Crystal, Space group, Case, Functional, Remark, Electron effective mass m* [m0]
Sc2TaNbO8, Immm, -, DFT-r2SCAN, -, 0.96
Cs2SnBr2Cl2I2, Fmmm, -, DFT-PBEsol, -, 0.33
Mg2Zn5Hg3S6Se4, C2, -, N12, -, 0.13
Lu2NbVO8, C2, -, DFT-r2SCAN, doubtful, 2.94
Hf3ZrSe8, P1, -, WC, -, 0.59
MgY2HfO6, P2_1/c, -, DFT-PBEsol, -, 1.13
BeCd2O3, Cmc2_1, -, SG4, -, 0.21
Ca3HfTi2Ir3Ga3, Imm2, -, DFT-PBEsol, doubtful, 0.95
HfZrS2Se2, C2/m, "two-dimensional (2D) nanosheet, 3-layer slab", optB88-vdW, -, 0.43
ordered Si0.25Ge0.75C, Amm2, -, DFT-r2SCAN, -, 0.34
Ga2SeS, Pm, "sheet, 2 layers", r2SCAN+D3(BJ), doubtful, 0.39
Mg2Ga2S5, P-3m1, "two-dimensional (2D) nanosheet, number of layers: 1", HSE06+D3, -, 0.20